According to HSEsol, a (010) slab of Cd₂Sr₃P₄ in C2/m (film 4.3 angstroms in thickness) has a computed electronic band gap of 0.89 eV.
According to HISS+SOC, Cs₂SeF₄Cl₂ in I4/m has a computed electronic band gap of 4.31 eV.
According to r2SCAN+rVV10, the neutral sulfur vacancy (next to 1 Ag and 3 Cr) in TaCr₃Ag₂S₈ in R3̄m (28-atom supercell, referenced to the pure elements) (remark: doubtful: it includes the strain energy of another functional's geometry) has a formation enthalpy of 2.87 eV.
According to HSE06, arsenic replacing silicon in Pd₃Ca₂Si in R3̄m (1 out of 4) has a N(E) within ~0.4 eV of E_F of 0.296 states/eV per atom.
According to r2SCAN, the neutral cobalt vacancy (site 1 of 2) in NiPt₂Co₂Fe₁₁ in Pmm2 (32-atom supercell, referenced to the pure elements) has a formation enthalpy of 1.60 eV.
At the HSEsol level, Mn₆Ge₂P in P6̄2m shows a computed electronic band gap of 0.00 eV.
According to r2SCAN, a neutral N interstitial in La5Ru2Zn in Fmmm (32-atom cell, from the pure elements) has a formation enthalpy of -1.71 eV.
At the MACE-MPA-0 (machine-learned potential) level, CoFe₃Ti₁₂ in C2/m shows a polycrystalline shear wave velocity of 3.130 km s⁻¹ and a Debye temperature derived from elastic moduli of 425.9 K.
At the MS-B86bl level, HfMg₂O₄ in C2/m shows a formation energy from the elements of -2.93 eV per atom.
According to HSE06, ordered PbSnSe₁.₅Te₀.₅ in Amm2 (remark: doubtful: it includes the strain energy of another functional's geometry) has a formation energy from the elements of -0.45 eV per atom.
According to r2SCAN, a neutral chromium-on-cobalt antisite (site 4 of 4) in Co₈CrHf₃ in R3m (periodic cell with 36 atoms) has a N(E) within ~0.4 eV of E_F of 0.875 states/eV per atom, a spin polarization near E_F of -33.33 %, a total spin moment per cell of 40.84 μ_B and a highest spin magnetic moment among all atomic sites of 3.362 μ_B.
According to HSE06, a (100) slab of Sc₅NO₅ in C2/m (film 9.4 angstroms in thickness) has a computed electronic band gap of 0.00 eV.
At the LDA level, a (100) slab of Sc₄Ge₂O in I4/mmm (film 4.1 angstroms in thickness) shows a N(E) within ~0.2 eV of E_F of 1.615 states/eV per atom.
At the HSE06 level, Al₉CoMo₂ in P1 shows a N(E) within ~0.4 eV of E_F of 0.300 states/eV per atom.
At the N12 level, YZrTiNi9 in R3m shows a N(E) within ~0.4 eV of E_F of 1.065 states/eV per atom and an alloy formation enthalpy from the R3̄m parent compounds YZr₂Ni₉ and YTi₂Ni₉ of -2.451 meV per atom.
According to MACE-MPA-0 (machine-learned potential), Hf₃Ca₂O₈ in C2/m has a formation energy from the elements of -3.57 eV per atom.